Simulation summary

thermal ALD of ScSi on Sc/Si-terminated ScSi(010) (axes c < a < b) from Sc(Me-amd)3, then SiH2I2, doses: 10 Pa for 2 s then 100 Pa for 10 s, with 5 s purges, Me-amd: N,N'-dimethylacetamidinate | a mean-field microkinetic model on RPBE//rev-vdW-DF2 (worse than guessing on published processes) (remark: this model missed its lab check; the model has no silicide that is richer in Si; the model has no sink for the precursor's carbon, so any that stays limits growth; some by-products' volatility is assumed; no growth of ScSi; that may be false, as this functional puts deposition too far uphill) | net Sc growth per cycle (100 °C) 0.00 atoms/nm² | net Sc growth per cycle (200 °C) 0.00 atoms/nm² | net Sc growth per cycle (300 °C) 0.00 atoms/nm² | net Sc growth per cycle (400 °C) 0.00 atoms/nm²